A C-for-O substitution neighboring a Sc-for-Hf substitution (CO–ScHf) in ordered Hf0.5Zr0.5O2 (Pc) (polar orthorhombic phase, Hf and Zr in alternate (001) planes, charge +2, spin 1/2, on the O site with 1 Hf and 2 Zr at a mean 2.11 Å, about C1 symmetry, nucleus: Zr with 7 O at 2.09 to 2.26 Å, 3.21 Å from the atom with the most spin) was studied in DD-PBE0 on HSE06 geometries (remark: the isotropic part is numerically unsure by about 3 MHz; the isotropic part lacks core polarization), where its ⁹¹Zr isotropic hyperfine coupling constant equals -16.6 MHz.
A vacancy on the O sublattice (VO) in zircon-type ZrSiO4 (charge +1, spin 1/2, about Cs symmetry, nucleus: Zr with 8 O at 2.11 to 2.29 Å, 3.66 Å from the atom with the most spin) was studied in HSE06 hybrid DFT (remark: this charge is never the stable one; the isotropic part is numerically unsure by about 3 MHz; the isotropic part lacks core polarization), where its ⁹¹Zr isotropic hyperfine coupling constant equals -15.2 MHz.
A Ba-for-Hf substitution neighboring a Zr-for-Hf substitution (BaHf–ZrHf) in m-HfO2 (charge -1, spin 1/2, about C1 symmetry, nucleus: Zr with 7 O at 1.93 to 2.28 Å, part of the defect, 4.68 Å from the atom with the most spin) was studied in PBEsol on HSE06 geometries (remark: this charge is never the stable one; the isotropic part is numerically unsure by about 3 MHz; the isotropic part lacks core polarization), where its ⁹¹Zr isotropic hyperfine coupling constant equals 0.34 MHz.
Within HSE06 hybrid DFT, a N-for-O substitution neighboring an Y-for-Zr substitution (NO–YZr) in monoclinic ZrO2 (P21/c) (charge -1, spin 1/2, on the O site with 4 Zr at a mean 2.21 Å, about C1 symmetry, nucleus: Zr with 6 O at 2.07 to 2.25 Å and 1 N at 2.25 Å, 2.25 Å from the atom with the most spin) (remark: this charge is never the stable one; the isotropic part is numerically unsure by about 3 MHz; the isotropic part lacks core polarization) is found to have a ⁹¹Zr isotropic hyperfine coupling constant of 10.5 MHz.